Simulation summary

B2GP-PLYP-D3(BJ)//ωB97X-D3(BJ) predicts that the reaction SnFCl2(g) → SnFCl(g) + Cl(g) (remark: not checked against measurements) has a bond dissociation energy D_0 of 1.61 eV. r2SCAN-D4//ωB97X-D3(BJ) gives the gas-phase dissociation ZrF4(OMe2) → ZrF3(OMe2) + F (remark: not checked against measurements) a bond dissociation energy D_0 of 6.76 eV. PBE0-D3(BJ)//ωB97X-D3(BJ) gives the loss of O2CH from Ga(O2CH)2 to give Ga(O2CH) in the gas phase (remark: not checked against measurements) a bond dissociation energy D_0 of 2.27 eV. ωB97M-V//ωB97X-D3(BJ) predicts that the reaction VO(OH)(g) → V(OH)(g) + O(g) (remark: not checked against measurements; unsure, as CCSD(T) disagrees) has a bond dissociation energy D_0 of 6.32 eV. PBE0-D3(BJ)//ωB97X-D3(BJ) gives the gas-phase dissociation ZrCl(OMe)3 → Zr(OMe)3 + Cl (remark: not checked against measurements) a bond dissociation energy D_0 of 5.13 eV. r2SCAN-D4//ωB97X-D3(BJ) gives the reaction CoF2Cl(g) → CoF2(g) + Cl(g) (remark: not checked against measurements) a bond dissociation energy D_0 of 2.72 eV. PBE0-D3(BJ)//ωB97X-D3(BJ) gives the reaction VCl3(SH)(g) → VCl2(SH)(g) + Cl(g) (remark: not checked against measurements) a bond dissociation energy D_0 of 3.16 eV. CCSD(T)//ωB97X-D3(BJ) gives the gas-phase dissociation CHBr3 → CBr3 + H (remark: not checked against measurements) a bond dissociation energy D_0 of 3.97 eV. CCSD(T)//ωB97X-D3(BJ) predicts that the reaction InCl(OH)2(g) → In(OH)2(g) + Cl(g) (remark: not checked against measurements) has a bond dissociation energy D_0 of 3.79 eV. CCSD(T)//ωB97X-D3(BJ) gives the gas-phase dissociation MoMeCl → MoMe + Cl (remark: not checked against measurements) a bond dissociation energy D_0 of 4.00 eV. CCSD(T)//ωB97X-D3(BJ) predicts that the gas-phase dissociation GeCl2(PH3) → GeCl(PH3) + Cl (remark: not checked against measurements) has a bond dissociation energy D_0 of 3.88 eV. B2GP-PLYP-D3(BJ)//ωB97X-D3(BJ) predicts that the loss of NH3 from ZrF4(NH3) to give ZrF4 in the gas phase (remark: not checked against measurements) has a bond dissociation energy D_0 of 0.99 eV. CCSD(T)//ωB97X-D3(BJ) gives the dissociation of gaseous AsI into As and I atoms (remark: not checked against measurements) a bond dissociation energy D_0 of 1.91 eV. PBE0-D3(BJ)//ωB97X-D3(BJ) predicts that the gas-phase dissociation ZrCl4 → ZrCl3 + Cl (remark: not checked against measurements) has a bond dissociation energy D_0 of 4.86 eV. r2SCAN-D4//ωB97X-D3(BJ) gives the reaction CrO2F(g) → CrOF(g) + O(g) (remark: not checked against measurements) a bond dissociation energy D_0 of 5.14 eV. PBE0-D3(BJ)//ωB97X-D3(BJ) predicts that the gas-phase dissociation YH(NHMe)2 → YH(NHMe) + NHMe (remark: not checked against measurements) has a bond dissociation energy D_0 of 3.77 eV. B2GP-PLYP-D3(BJ)//ωB97X-D3(BJ) predicts that the reaction TiF(OH)3(g) → Ti(OH)3(g) + F(g) (remark: not checked against measurements) has a bond dissociation energy D_0 of 5.80 eV. ωB97M-V//ωB97X-D3(BJ) predicts that the gas-phase dissociation Zr(CH2SiMe3)Cl3 → ZrCl3 + CH2SiMe3 (remark: not checked against measurements) has a bond dissociation energy D_0 of 3.17 eV. B2GP-PLYP-D3(BJ)//ωB97X-D3(BJ) gives the gas-phase dissociation Zn(iPr) → Zn + iPr (remark: not checked against measurements) a bond dissociation energy D_0 of 0.30 eV. CCSD(T)//ωB97X-D3(BJ) gives the loss of OH from TiF(OH)3 to give TiF(OH)2 in the gas phase (remark: not checked against measurements) a bond dissociation energy D_0 of 4.59 eV. B2GP-PLYP-D3(BJ)//ωB97X-D3(BJ) predicts that the gas-phase dissociation TaI4 → TaI3 + I (remark: not checked against measurements; includes a large, rough spin-orbit shift; a ground state's spin is unsure) has a bond dissociation energy D_0 of 3.42 eV. r2SCAN-D4//ωB97X-D3(BJ) gives the gas-phase dissociation WOCl4(AsH3) → WOCl4 + AsH3 (remark: not checked against measurements) a bond dissociation energy D_0 of 0.27 eV. ωB97M-V//ωB97X-D3(BJ) gives the reaction CrOBr(g) → CrBr(g) + O(g) (remark: not checked against measurements; unsure, as CCSD(T) disagrees) a bond dissociation energy D_0 of 4.58 eV. r2SCAN-D4//ωB97X-D3(BJ) predicts that the reaction NFCl2(g) → NFCl(g) + Cl(g) (remark: not checked against measurements) has a bond dissociation energy D_0 of 1.40 eV. PBE0-D3(BJ)//ωB97X-D3(BJ) predicts that the reaction SiClI3(g) → SiClI2(g) + I(g) (remark: not checked against measurements) has a bond dissociation energy D_0 of 2.86 eV. PBE0-D3(BJ)//ωB97X-D3(BJ) gives the gas-phase dissociation AlMe2(iBu) → AlMe(iBu) + CH3 (remark: not checked against measurements) a bond dissociation energy D_0 of 3.36 eV. ωB97M-V//ωB97X-D3(BJ) gives the gas-phase dissociation Ta(NEt)F3 → TaF3 + NEt (remark: not checked against measurements) a bond dissociation energy D_0 of 5.63 eV. ωB97M-V//ωB97X-D3(BJ) gives the gas-phase dissociation HfF4(py) → HfF4 + pyridine (py: pyridine) (remark: not checked against measurements) a bond dissociation energy D_0 of 1.13 eV. r2SCAN-D4//ωB97X-D3(BJ) gives the gas-phase dissociation ZnCl(OMe) → Zn(OMe) + Cl (remark: not checked against measurements) a bond dissociation energy D_0 of 4.41 eV. PBE0-D3(BJ)//ωB97X-D3(BJ) gives the gas-phase dissociation CrOF2 → CrF2 + O (remark: not checked against measurements) a bond dissociation energy D_0 of 4.62 eV. r2SCAN-D4//ωB97X-D3(BJ) gives the reaction AlFCl2(g) → AlCl2(g) + F(g) (remark: not checked against measurements) a bond dissociation energy D_0 of 6.46 eV. PBE0-D3(BJ)//ωB97X-D3(BJ) gives the gas-phase dissociation AlH2(NEt2) → AlH(NEt2) + H (remark: not checked against measurements) a bond dissociation energy D_0 of 3.41 eV.